When Sn2TaV in I4mm is calculated with PET-OMAD-S (machine-learned potential), the c44 is 36.06 GPa, the VRH Poisson's ratio is 0.317, the longitudinal wave velocity of the polycrystalline aggregate is 3.978 km s⁻¹, the transverse wave speed c_T in a polycrystalline solid is 2.061 km s⁻¹ and the elastic-constant Debye temperature T_D is 251.0 K.
When Hf2TiTaN in P4/mmm is calculated with SevenNet-0 (machine-learned potential), the c44 is 43.76 GPa, the VRH Poisson's ratio is 0.348, the longitudinal wave velocity of the polycrystalline aggregate is 4.293 km s⁻¹, the transverse wave speed c_T in a polycrystalline solid is 2.072 km s⁻¹ and the elastic-constant Debye temperature T_D is 268.1 K.
We ran PET-OMat-S (machine-learned potential) on HfO8SiSn2 in I-4m2 and found that its c44 is 34.67 GPa, its VRH Poisson's ratio is 0.355, its longitudinal wave velocity of the polycrystalline aggregate is 6.160 km s⁻¹, its transverse wave speed c_T in a polycrystalline solid is 2.923 km s⁻¹ and its elastic-constant Debye temperature T_D is 424.2 K.
When GeTaTi in P-62m is calculated with MACE-MPA-0 (machine-learned potential), the c44 is 126.5 GPa, the VRH Poisson's ratio is 0.287, the longitudinal wave velocity of the polycrystalline aggregate is 5.601 km s⁻¹, the transverse wave speed c_T in a polycrystalline solid is 3.063 km s⁻¹ and the elastic-constant Debye temperature T_D is 402.7 K.